HSE06 ΔSCF on r²SCAN geometries predicts that an O atom (neighbours Ga at 1.87 Å (which has 4 O), Zn at 2.04 Å (4 O), In at 2.25 Å (6 O), In at 2.25 Å (5 O); 3.89 Å from the defect) at an O vacancy holding one H (charge -1; as H on metal; the missing O was bonded to 2 In and 2 Zn; nearest metals Zn at 2.1 Å, In at 2.2 Å, In at 2.3 Å, Zn at 2.3 Å and Ga at 3.4 Å) in a-InGaZnO4 at a low density of 5.24 g/cm³ (remark: not checked against measurements; a learned potential made the glass; it may ionize in a larger cell; metals trap two of the electrons, and in HSE06 such forms are almost never as stable as charge +1; without the cell's charged background, about 0.2 eV higher per unit of positive charge) has a core-level O 1s binding-energy shift (relative to its element's mean in the defect-free film) of -0.14 eV.

HSE06 ΔSCF on r²SCAN geometries gives substitutional Zr on the Si site in α-quartz silicon dioxide in P3221, trigonal (charge 0, atom: O with 2 Si at 1.62 to 1.63 Å, 3.4 Å from the defect) (remark: such values missed their lab check) a core-level O 1s binding-energy shift (relative to the perfect crystal) of 0.11 eV.

PBEsol ΔSCF on r²SCAN geometries gives interstitial O next to interstitial O in bixbyite In2O3 in Ia-3 (charge 0, atom: O with 1 O at 1.49 Å and 2 In at 2.09 to 2.18 Å, part of the defect) (remark: such values missed their lab check) a core-level O 1s binding-energy shift (relative to the perfect crystal) of 1.51 eV.

PBEsol ΔSCF on r²SCAN+rVV10 geometries predicts that an O atom (bonded to Al and 2 Ru of the surface) of adsorbed atomic O on bare RuAl(110) (coverage 1.00 per nm²) (remark: not checked against measurements) has a core-level O 1s binding-energy shift (relative to O bonded to 2 H in gaseous H2O, after adding the adsorbate-free surface's work function) of -4.99 eV.

PBEsol ΔSCF on r²SCAN+rVV10 geometries predicts that an O atom (bonded to S, and to Ru of the surface; one of 2 alike) of intact adsorbed SO2 on bare Ru(0001) (coverage 0.99 per nm²) (remark: not checked against measurements) has a core-level O 1s binding-energy shift (relative to O bonded to S in gaseous SO2, after adding the adsorbate-free surface's work function) of -4.34 eV.

r²SCAN ΔSCF on HSE06 geometries predicts that an O atom (bonded to 2 Hf at 1.93 to 1.96 Å with an angle of 121°; 5.2 Å from the defect's centre; 0.3 Å into the monoclinic HfO2 from the interface) at interstitial H (charge -1; 1.3 Å into the amorphous SiO2 from the interface) in a stack of m-HfO2(001) on a-SiO2 (remark: atoms' shifts narrowly missed their lab check; one small model of the interface) has a core-level O 1s binding-energy shift (relative to the same atom without the defect) of -0.18 eV.

PBEsol ΔSCF on r²SCAN geometries gives an O atom (bonded to 1 Ti at 1.77 Å and 1 Hf at 1.93 Å with an angle of 145°; 2.9 Å from the defect's centre; 1.8 Å into the monoclinic HfO2(010) from the electrode's outer plane) at Al on Hf's site (3.3 Å into the monoclinic HfO2(010) from the electrode's outer plane) in a stack of monoclinic HfO2(010) between TiN(001) electrodes with 3.7 more O per nm² (remark: atoms' shifts narrowly missed their lab check; one small model of the interface; the shift's zero is unsure by a few tenths of an eV) a core-level O 1s binding-energy shift (relative to the mean line 3 to 5.5 Å from the metal in the monoclinic HfO2(010) without the defect) of -1.12 eV, an initial-state part of the O 1s shift (relative to the mean line 3 to 5.5 Å from the metal in the monoclinic HfO2(010) without the defect) of -0.48 eV and a final-state (screening) part of the O 1s shift (relative to the mean line 3 to 5.5 Å from the metal in the monoclinic HfO2(010) without the defect) of -0.64 eV.

r²SCAN ΔSCF predicts that an O atom (neighbours Zn at 1.90 Å (which has 4 O), Zn at 1.95 Å (4 O), Zn at 2.13 Å (4 O), In at 2.15 Å (6 O); 2.44 Å from the defect) at interstitial H (charge -1; as H on metal; nearest metals Zn at 1.7 Å, Zn at 1.7 Å, Zn at 2.6 Å, Zn at 2.6 Å and Zn at 2.7 Å) in amorphous In-Zn oxide (In:Zn = 1:3) (remark: not checked against measurements; a learned potential made the glass; usually not the lowest form at this charge; without the cell's charged background, about 0.2 eV higher per unit of positive charge) has a core-level O 1s binding-energy shift (relative to its element's mean in the defect-free film) of -0.46 eV.